orthorhombic NiGeSb (#61), (010) face
functional: RPBE
E_ads(H) from RPBE: 0.30 eV

Ir5Pd (Cmmm), (131) surface
functional: RPBE
E_ads(H) from RPBE: -0.39 eV
energy of adsorption of OH (GGA-RPBE): 0.59 eV
RPBE adsorption energy of H relative to that of OH: -0.98 eV